Simulation summary

PW91 run on ZnO, +1% [11̄00] uniaxial strain finished: electron effective mass = 0.16 m0; vs experiment: unstrained ZnO (hexagonal, P63mc): electron mass = 0.27 m_e (300 K)
PBE+D3 run on ordered CdS₀.₈Se₀.₂ [#160] finished: electron effective mass = 0.10 m0
r2SCAN meta-GGA run on Y₃In₄N₇ [#12], lattice parameters set to Y₃Sc₄N₇ values finished: electron effective mass = 0.20 m0
DFT-LDA run on Sn3MgO4 [P4mm] finished: electron effective mass = 0.47 m0
DFT (PBE) run on BaPbTi₂O₆ [#123] (remark: doubtful) finished: electron effective mass = 0.66 m0
LAK run on BiSbAs₂O₁₀ [#2], (100)-plane biaxial strain: +2% finished: electron effective mass = 0.67 m0
DFT (PBE) run on ordered Zn₀.₅Cd₀.₅CuF₄ [#66] (remark: doubtful) finished: electron effective mass = 3.39 m0
DFT-LDA run on ordered In₀.₅Ga₀.₅Se₀.₅Te₀.₅ [#46] finished: electron effective mass = 0.21 m0
SCAN run on MgZn4O5 [I-4m2] finished: electron effective mass = 0.23 m0
DFT (PBEsol) run on ordered Mg₀.₃₇₅Cd₀.₁₂₅Zn₀.₅O [#6], -1% [001] uniaxial strain finished: electron effective mass = 0.20 m0
DFT (PBEsol) run on GeSb2SeTe3, sheet, -0.5% uniaxial strain along a shortest lattice vector (remark: doubtful: the gap is so narrow that the bands may be inverted) finished: electron effective mass = 0.10 m0
r2SCAN meta-GGA run on SbB₂N₃ [#12] (remark: doubtful) finished: electron effective mass = 0.33 m0
DFT (PBE) run on Ga₆AlN₇ [#12], (100)-plane biaxial strain: -0.5% (remark: doubtful) finished: electron effective mass = 0.25 m0
PBE+D3(BJ) run on ordered Mg₀.₅Zn₀.₅S₅ [#12], lattice parameters set to MgCdS₁₀ values finished: electron effective mass = 0.66 m0
PBE+D3(BJ) run on AlGaZnO₄ [#160], +3% [112̄0] uniaxial strain finished: electron effective mass = 0.25 m0
r2SCAN+D4 run on BiCl [#12] finished: electron effective mass = 0.22 m0